Simulation summary

With AM05, we obtain for MgRh2In (Cmcm) (remark: doubtful: the cell and its end members may not have kept one structure) a mixing enthalpy with respect to P63/mmc Rh3In and P63/mmc Mg3In of -369.5 meV/atom.